At the HSE06 level, a pair made of O-site F and Al-site Hf in rhombohedral LaAlO3 (space group R-3c) shows a binding energy of the complex (Fermi level at the conduction band minimum, > 0 is attractive) of -0.43 eV and a binding energy of the complex (neutral defects, > 0 is attractive) of -0.43 eV.